Simulation summary

Compound & Space group & Theory & Result \\
\hline
monoclinic La$_3$Sb$_3$Y & C2 & r2SCAN+rVV10 & Sb 5s orbital occupancy per atom 1.5; normalized first moment of the occupied Sb 5s projected density of states about E$_F$ -9.40 eV; Sb 5p orbital occupancy per atom 3.7; normalized first moment of the occupied Sb 5p projected density of states about E$_F$ -2.68 eV \\
monoclinic C$_{16}$H$_{12}$N$_8$Zn & C2/c & r2SCAN+rVV10 & H 1s orbital occupancy per atom 0.7; VBM-referenced center of mass of the occupied H 1s partial DOS -5.40 eV \\